We ran HSE06+D3(BJ) on the point defect Bi_Hf (next to 2 S, 1 Se and 3 Te) in Hf₃S₂SeTe₃ (Cm, no. 8) (1 of 9 replaced) (remark: doubtful: it includes the strain energy of another functional's geometry) and found that its substitution energy is 3.7 eV. We ran r2SCAN on the point defect Nb_Ta in WTaSi (Pnma, no. 62) (1 of 8 replaced) and found that its substitution energy is -0.2 eV. We ran PBEsol on the point defect Ag_Cu in delafossite cuprous aluminate (R3̄m, no. 166) (1 of 16 replaced) and found that its substitution energy is 0.6 eV. When Au substituting for Cu (next to 4 Ag and 8 Al) in AgCu3Al12 (Fmmm) (1 in 6) is calculated with HSE06, the substitution energy is -0.3 eV. We ran optB88-vdW on the point defect Ta_Zr in ordered Zr₀.₅Ti₀.₅MoSi₂ (Pmm2, no. 25) (1 of 4 replaced) (remark: doubtful: it includes the strain energy of another functional's geometry) and found that its substitution energy is 0.3 eV. When the point defect Sb_Te (site 2 of 3) in ordered ZnS₀.₅Te₀.₅ (Cm, no. 8) (1 of 9 replaced) is calculated with HSE06, the substitution energy is 1.7 eV. We ran r2SCAN on the point defect As_Si in NiSrSi₂ (R3̄m, no. 166) (1 of 16 replaced) and found that its substitution energy is -0.1 eV. When the point defect Fe_Ti (12-fold site) in Ti₅Se₄ (I4/m, no. 87) (1 of 15 replaced) is calculated with r2SCAN, the substitution energy is 0.8 eV. We ran optPBE-vdW on the point defect Sb_P in ordered ScP₀.₅As₀.₅ (R3̄m, no. 166) (1 of 13 replaced) (remark: doubtful: it includes the strain energy of another functional's geometry) and found that its substitution energy is 1.6 eV. When the point defect Pb_Ga in GaCu₂Mn (P4/mmm, no. 123) (1 of 8 replaced) is calculated with r2SCAN, the substitution energy is 1.6 eV. When the point defect Hf_Ti (5-fold site) in Ti₃SiO₈ (Cm, no. 8) (1 of 9 replaced) is calculated with r2SCAN (remark: doubtful: the cell isn't fully relaxed), the substitution energy is -0.4 eV. We ran r2SCAN on the point defect F_O (next to 1 H and 1 P) in ferroelectric rubidium dihydrogen phosphate (Fdd2, no. 43) (1 of 16 replaced) and found that its substitution energy is 3.2 eV. We ran HSE06 on In substituting for Zn in Cu2ZnSiS4 (Pmn21) (1 in 4) and found that its substitution energy is 1.8 eV. When As substituting for Sn in BaIn2Ir4Sn4 (I-42m) (1 in 12) is calculated with PET-OMat-S (machine-learned potential), the substitution energy is 0.0 eV. We ran r2SCAN+rVV10 on Fe substituting for Ti in 1T-TiS2 (P-3m1) (1 in 9) and found that its substitution energy is 4.1 eV. When the point defect Hg_Ga (site 1 of 2) in Al₆Ga₃Ag₂ (R3̄m, no. 166) (1 of 12 replaced) is calculated with r2SCAN, the substitution energy is 0.6 eV. We ran PBEsol on the point defect Co_Cu in AlCuAg₂Se₄ (I4̄, no. 82) (1 of 4 replaced) and found that its substitution energy is 0.0 eV. We ran optPBE-vdW on Sc substituting for Hf in HfTaV2Ge2 (P4mm) (1 in 4) and found that its substitution energy is -0.2 eV. When the point defect Li_Ge (next to 3 Se and 3 Te) in ordered Sn₀.₅Ge₀.₅Se₀.₂₅Te₀.₇₅ (R3m, no. 160) (1 of 8 replaced) is calculated with PET-MAD-S 1.6 (machine-learned potential), the substitution energy is -2.0 eV. When the point defect Sb_Mg in chalcopyrite magnesium silicon arsenide (1 of 16 replaced) is calculated with LDA (remark: doubtful: it includes the strain energy of another functional's geometry), the substitution energy is 2.9 eV. We ran BEEF-vdW on the point defect Sr_La (13-fold site) in YLa₄Mg₃ (P4/mmm, no. 123) (1 of 16 replaced) (remark: doubtful: it includes the strain energy of another functional's geometry) and found that its substitution energy is 0.4 eV. When the point defect Cl_O (site 3 of 3) in InCuO₃ (R3m, no. 160) (1 of 21 replaced) is calculated with SevenNet-l3i5 (machine-learned potential), the substitution energy is 1.1 eV. We ran HSE06 on the point defect Ni_Al in Al₆Ge₅ (R3̄c, no. 167) (1 of 24 replaced) and found that its substitution energy is 1.0 eV. When the point defect P_Se (site 4 of 4) in ordered Sn₀.₂₅Ge₀.₇₅Se₂ (C2, no. 5) (1 of 24 replaced) is calculated with PET-OMat-S (machine-learned potential), the substitution energy is 1.5 eV. We ran HSE06 on the point defect W_Mo in MoNb₂Si₂ (P4/mbm, no. 127) (1 of 6 replaced) and found that its substitution energy is 0.3 eV. We ran r2SCAN+rVV10 on Ge substituting for Ga (site 6 of 7) in Ga7P6As (R3m) (1 in 21) and found that its substitution energy is 1.9 eV. We ran r2SCAN+D3(BJ) on the point defect Te_Br in a sheet of Sr₂SeBr₂ (1 of 14 replaced) and found that its substitution energy is 3.4 eV. When the point defect Sb_Bi (11-fold site) in a sheet of BiCu (1 of 16 replaced) is calculated with HSE06, the substitution energy is 0.1 eV. We ran SevenNet-0 (machine-learned potential) on the point defect Pt_Au (14-fold site) in Au₃Ca₄Sb (I4/mmm, no. 139) (1 of 12 replaced) and found that its substitution energy is 0.1 eV. We ran r2SCAN on the point defect Lu_Mg in magnesium metasilicate post-perovskite (Cmcm, no. 63) (1 of 6 replaced) (remark: doubtful) and found that its substitution energy is 2.3 eV. When Mg substituting for Zn (site 1 of 3) in CdZn3Se4 (Cm) (1 in 12) is calculated with LDA (remark: doubtful: it includes the strain energy of another functional's geometry), the substitution energy is -1.3 eV. When Ge substituting for Nb in D022 NbPd3 (I4/mmm) (1 in 9) is calculated with PET-OMat-S (machine-learned potential), the substitution energy is 0.4 eV.